Calculated properties

Crystal  Symmetry  Theory  Shear modulus [GPa]  Modulus of elasticity in tension [GPa]
Al16Ti7TcO40  Fmm2  r²SCAN  102  263
IrMn₃Ta₂  P6₃/mmc, no. 194  r²SCAN  112  276
Ba24Cr7O44(SeO4)  Cm  r²SCAN  15  41
Hf₄CN₃  R-3m, no. 166  r²SCAN+rVV10  184  452
C2O2N2Br2  P212121  r²SCAN+rVV10  5  13
La2BiTe  I41/amd  PBEsol  29  74
K3GdBr3Cl3  R3  r²SCAN+rVV10  5  14
SrLaNi8B2  P6/mmm  r²SCAN  72  186
In₂SbS  P4/mmm, no. 123  r²SCAN+rVV10  34  88
YCo2GeC  Cmcm  r²SCAN  87  218
Pb₄Y₁₀C₃  I4/mmm, no. 139  r²SCAN  52  126
Pb₂SrCl₆  Pnma, no. 62  r²SCAN  12  31
SnAg₂Te₃  Cc, no. 9  r²SCAN+rVV10  12  33
Ta2Nb5W5  C2/m  r²SCAN  66  180
Cu₉NaGe₄  I4/mcm, no. 140  r²SCAN  46  122
Pb₂₆Hg  Fm-3m, no. 225  r²SCAN  10  29
SnCu₂Dy₂  P4/mbm, no. 127  r²SCAN  38  100
Mg₂BaCl₆  P-31m, no. 162  r²SCAN+rVV10  13  35
Ra₃GeO₅  I4/mcm, no. 140  r²SCAN  35  90
titanium diarsenide  Pnnm, no. 58  PBEsol  79  195
ZrRb₂Te₃  P2₁/c, no. 14  r²SCAN+rVV10  7  18
AlMnY  Imma, no. 74  r²SCAN+rVV10  53  128
Fe₂Sr₂O₅  Pbam, no. 55  r²SCAN+rVV10  62  159
Ta₃MnLu₁₂O₂₈  C2, no. 5  r²SCAN  84  213